Simulation summary

formula, symmetry, case, functional, remark, result
W (tungsten), "Im-3m, No. 229", "sheared along [-1-11] on (112) with all other stress components relaxed to a constant 2 GPa hydrostatic tension, stress and strain in excess of their hydrostatic values", r2SCAN, -, ΔV/V_0 at shear strain γ = 19.2% 1.3 %; ΔV/V_0 at shear strain γ = 21% 1.5 %
Al (aluminum), "Fm-3m, No. 225", "under uniaxial tension along [221], all other stress components relaxed", r2SCAN, -, ΔV/V_0 at 1% tensile strain 0.4 %; ΔV/V_0 at 2.5% tensile strain 1.1 %; ΔV/V_0 at 5% tensile strain 2.4 %; ΔV/V_0 at 7.5% tensile strain 3.6 %; ΔV/V_0 at 10% tensile strain 4.6 %; ΔV/V_0 at 12.5% tensile strain 5.4 %
InP (indium phosphide), "F-43m, No. 216", "stretched along [100] with all other stress components relaxed to a constant 2 GPa hydrostatic tension, stress and strain in excess of their hydrostatic values", r2SCAN, -, ΔV/V_0 at 1% tensile strain 0.4 %; ΔV/V_0 at 2.5% tensile strain 0.9 %; ΔV/V_0 at 5% tensile strain 1.8 %; ΔV/V_0 at 7.5% tensile strain 2.8 %; ΔV/V_0 at 10% tensile strain 4.0 %; ΔV/V_0 at 12.5% tensile strain 5.2 %
Ta (tantalum), "Im-3m, No. 229", under [111] uniaxial compressive stress, r2SCAN, -, volumetric strain (expansion positive) under 0.8% compressive strain -0.2 %; volumetric strain (expansion positive) under 2% compressive strain -0.6 %; volumetric strain (expansion positive) under 4% compressive strain -1.1 %; volumetric strain (expansion positive) under 6% compressive strain -1.3 %; volumetric strain (expansion positive) under 8% compressive strain -1.8 %
GaAs, F-43m, "in uniaxial strain normal to (100), lateral lattice held", r2SCAN, -, ΔV/V_0 at 36% tensile strain 36.0 %; ΔV/V_0 at 39% tensile strain 39.0 %; ΔV/V_0 at 42% tensile strain 42.0 %
Si (silicon), "Fd-3m, No. 227", under [100] uniaxial compressive stress, r2SCAN, -, volumetric strain (expansion positive) under 12% compressive strain -4.8 %; volumetric strain (expansion positive) under 14% compressive strain -5.5 %; volumetric strain (expansion positive) under 16% compressive strain -6.2 %; volumetric strain (expansion positive) under 18% compressive strain -6.9 %; volumetric strain (expansion positive) under 20% compressive strain -7.7 %; volumetric strain (expansion positive) under 22% compressive strain -8.6 %
TaN, P-6m2, "WC-type structure, under a constant hydrostatic pressure of 8 GPa, in shear on (0001) along [1-100], other stresses relaxed, stress and strain counted from the hydrostatic state", r2SCAN, -, ΔV/V_0 at shear strain γ = 17.5% 2.3 %; ΔV/V_0 at shear strain γ = 19.2% 2.8 %; ΔV/V_0 at shear strain γ = 21% 3.3 %
AlN (aluminum nitride), "P63mc, No. 186", "hexagonal wurtzite, shear plane (10-10), shear direction [-12-10], cell otherwise free to deform", r2SCAN, -, ΔV/V_0 at shear strain γ = 21% -2.0 %; ΔV/V_0 at shear strain γ = 22.8% -2.5 %; ΔV/V_0 at shear strain γ = 24.5% -3.1 %; ΔV/V_0 at shear strain γ = 26.2% -3.7 %; ΔV/V_0 at shear strain γ = 28% -4.5 %
Ir (iridium), "Fm-3m, No. 225", "sheared along [11-2] on (111), cell otherwise free to relax", r2SCAN, past the first instability in r2SCAN, ΔV/V_0 at shear strain γ = 12.2% 0.8 %; ΔV/V_0 at shear strain γ = 14% 1.0 %; ΔV/V_0 at shear strain γ = 15% 1.2 %; ΔV/V_0 at shear strain γ = 17.5% 1.5 %
CoSi2 (cobalt disilicide), "Fm-3m, No. 225", "fluorite-type structure, in uniaxial strain normal to (100), lateral lattice held", r2SCAN, "run without spin, though a magnetic state lies lower at the highest stress; past the first instability in r2SCAN", ΔV/V_0 at 45% tensile strain 45.0 %; ΔV/V_0 at 48% tensile strain 48.0 %; ΔV/V_0 at 51% tensile strain 51.0 %; ΔV/V_0 at 54% tensile strain 54.0 %; ΔV/V_0 at 57% tensile strain 57.0 %; ΔV/V_0 at 60% tensile strain 60.0 %
C (carbon), "Fd-3m, No. 227", "under uniaxial tension along [221], all other stress components relaxed", r2SCAN, -, ΔV/V_0 at 1% tensile strain 0.9 %; ΔV/V_0 at 2.5% tensile strain 2.3 %; ΔV/V_0 at 5% tensile strain 4.5 %; ΔV/V_0 at 7.5% tensile strain 6.8 %; ΔV/V_0 at 10% tensile strain 9.1 %; ΔV/V_0 at 12.5% tensile strain 11.3 %
BN, F-43m, "in tension along [100], other stresses relaxed", r2SCAN, -, ΔV/V_0 at 15% tensile strain 12.0 %; ΔV/V_0 at 17.5% tensile strain 14.4 %; ΔV/V_0 at 20% tensile strain 17.0 %; ΔV/V_0 at 22.5% tensile strain 19.7 %; ΔV/V_0 at 25% tensile strain 22.7 %